Within r2SCAN+rVV10//rev-vdW-DF2, MoO2Cl2 adsorbed on the Mo(110) surface precovered with 10.7 × 10^14 CO/cm² (lateral cell area: 1.12 nm²) (remark: the same calculation in rev-vdW-DF2 missed its lab check on clean surfaces; it may split as it lands) is found to have a ΔE_ads (negative for stable adsorption) of -1.94 eV and an adsorption energy relative to that on the clean surface (positive = destabilized) of 3.63 eV.
a single Hf atom adsorbed on clean orthorhombic NiSi(010) (Pnma axes, b shortest) was studied in rev-vdW-DF2 (remark: the same calculation in r2SCAN+rVV10 missed its lab check on metal adatoms; a lower site may have been missed; the adatom is metastable, as it's lower once it enters or rearranges the surface; the thin slab distorts; the surface is metastable, as it has a lower form), where its Eb of the adatom relative to the free atom (negative = bound) equals -6.828 eV.
Within LAK on r2SCAN geometries, SiGe (F-43m) with N replacing 0.926% of the Ge atoms (2.2×10²⁰ cm⁻³) (periodically doped ordered alloy, neutral dopants in the 3m-symmetric configuration, cell held at the pristine r2SCAN size and shape, no spin-orbit interaction) (remark: not checked against measurements) is found to have a net magnetic moment per dopant of 1 μ_B, a N magnetic moment of 0.06 μ_B and a magnetization on the sites adjacent to N of 0.26 μ_B.
Within DFT (r2SCAN), an In atom (bonded to 6 O at 2.12 to 2.32 Å) in a-In–Ga–Zn–O with cation ratio In:Ga:Zn = 2:1:3 (defect-free, melt-quenched sample 7) (remark: such values missed their lab check, which had only other elements; a learned potential made the glass) is found to have a ¹¹⁵In nuclear quadrupole coupling constant (C_Q) of 82 MHz and a η (EFG) of 0.50.
Within r2SCAN+rVV10, the etch step (*Ge)GeF3 + F(g) → *Ge• + GeF4(g) (F• breaking the last Ge-Ge back bond; once the site has reacted with 2 HF) on Ge(111) covered by 1 ML H (one per top Ge atom) (A = 1.25 nm² per surface cell) (remark: this method missed its lab check on barriers; its electronic state is in doubt; no saddle was found; semilocal DFT tends to lower or remove radicals' barriers) is found to have an Ea,overall (largest rise from any state to a later one, incl. desorption) of 0.31 eV.
Within DFT-PBEsol, polar o-ZrO2 co-doped on the cation sublattice with Ge (6.25%) and Ce (6.25%) (fully relaxed Zr28Ge2Ce2O64 supercell, one special quasi-random structure) (remark: not checked against measurements; uncertain, as one strain is very soft) is found to have an isotropic aggregate bulk modulus, (KV + KR)/2 of 186 GPa and a Hill shear modulus, GH of 78 GPa.
The reaction OH* + H2S → SH* + H2O (surface group's replacement) on hydroxylated anatase TiO2(001) with 4.7 terminal OH/nm² (lateral cell area of 1.28 nm²) was studied in transition-state theory on ωB97M-V//r2SCAN+rVV10 (remark: not checked against measurements; the products lie above the transition state), where its lg(k/s⁻¹), adsorbed state → TS, at 300 °C equals 5.1 and its lg(k/s⁻¹), adsorbed state → TS, at 400 °C equals 6.1.
Within DFT-PBEsol, the band of the antisymmetric Si-O stretch of O bonded to C and Si (mixed with the O-C stretch of CH3 bonded to O; one mode per cell) at the reacting site after the step O-H* + SiPh(OMe)3 → O-SiPh(OMe)2* + MeOH on amorphous SiO2 surface with 4.1 OH groups per nm² (A_cell = 1.5 nm²) (remark: not checked against measurements; one small patch, and a learned potential made the glass; the product may have lower forms) is found to have an infrared intensity I⊥ (per cell, field perpendicular to the surface plane) of 40 km/mol.
Within r2SCAN+rVV10, Li-P codoped zincblende AlN with 4.17% and 4.17% of the cations replaced, respectively (fully relaxed Al44Li2P2N48 supercell, one special quasi-random structure) (remark: not checked against measurements) is found to have a relative energy with respect to the wurtzite phase of 76.7 meV per formula unit.
the wet-etch step in which aqueous HF2⁻ breaks the Si-O bond of the SiO2 cluster model Si(OSiH3)(OH)2-OSiH3 (associative pathway, 2 additional explicit waters, etchant concentration 1 mol/L) was studied in LC-ωPBE-D3(BJ)/SMD//B3LYP-D4 (remark: this method missed its lab check; the change with temperature is unreliable), where its decadic logarithm of the Eyring–Polanyi rate per bond in s⁻¹ at 80 °C with etchant at 1 mol dm⁻³ equals 3.8.
The reaction Cl(g) + H* → HCl(g) (abstraction by a radical) at a surface Si atom on hydrogen-covered 4H-SiC(11-20) (lateral cell area of 1.07 nm²) was studied in HSE06-D3(BJ)//r2SCAN+rVV10 with a ωB97M-V cluster correction (remark: not checked against measurements; other bonds change too), where its reaction energy after desorption of the gaseous product, relative to the separated reactants equals -0.45 eV, its energy of reaction from isolated reactants to adsorbed products, before any product desorbs equals -0.75 eV and its desorption energy E_des (gaseous product) equals 0.30 eV.
an MFM capacitor at V = 0 (film: Pca21 Hf0.5Zr0.5O2 (001), both electrodes: RuO2 (100) with O termination) (6 cation planes thick, ordered alloy, rutile RuO2 strained to fit the film, abrupt single-domain model, polarization counted from cubic fluorite, polarity named as it started, at the interface that the polarization points away from) was studied in r2SCAN+rVV10 (remark: not checked against measurements; the film distorted out of its phase; the film reconstructed here), where its 2D density of Zr(film)···O(electrode) close contacts equals 5.0 per nm², its closest Zr(film)···O(electrode) contact equals 2.11 Å, its average Zr(film)–O(electrode) bond length equals 2.27 Å, its 2D density of Zr(film)···Ru(electrode) close contacts equals 8.8 per nm², its closest Zr(film)···Ru(electrode) contact equals 2.90 Å and its average Zr(film)–Ru(electrode) bond length equals 3.42 Å.
A Zn atom (bonded to 4 O; 3.40 Å from the defect) at interstitial H (charge -1; as H on metal; nearest metals Zn at 1.7 Å, Ga at 1.7 Å, Ga at 2.7 Å, Zn at 2.8 Å and Zn at 3.1 Å) in amorphous ternary oxide containing gallium and zinc in a mole ratio of 1 to 2 was studied in LAK on r2SCAN geometries (remark: such values missed their lab check; a learned potential made the glass; usually not the lowest form at this charge), where its QCC C_Q for Zn-67 equals 22.0 MHz.
Within r2SCAN with a full core hole, an O atom (neighbours Ga at 1.82 Å (which has 4 O), In at 2.06 Å (5 O), In at 2.12 Å (6 O)) in amorphous ternary oxide containing indium and gallium in a mole ratio of 1 to 2 (quenched structure 6, no defects, broadening of 1 eV, energy axis shifted so the ZnO peak matches experiment) (remark: such values missed their lab check; a learned potential made the glass) is found to have an O K-edge XANES onset energy at σ = 0.25 Mb of 532.19 eV, an E_centroid (O K-edge XAS, 528–548 eV) of 538.44 eV, an O K-edge XAS peak position (1st of 2 peaks) of 535.3 eV and an energy position of oxygen K-edge XANES peak 2 of 2 of 536.9 eV.
An O atom (bonded to Mo; accepting an H bond from O; one of 2 alike) of intact adsorbed MoO2Cl2 on (111) facet of MgO, hydroxylated to 13.1 bridging OH per nm² (adsorbed at a surface density of 1.09 × 10¹⁴ per cm²) was studied in r2SCAN on r2SCAN+rVV10 geometries (remark: a bond of the surface opens), where its ground-state QTAIM charge of O equals -0.83 e.
An Al atom occupying a Ge lattice site next to H at an interstitial site in quartz-type GeO2 (charge 0, C1 symmetry, local vibrational mode: the 3rd highest of 6, in a phonon gap) was studied in HSE06 at r2SCAN's lattice (remark: its lab check passed, but had no case like this), where its harm. freq. equals 680 cm-1.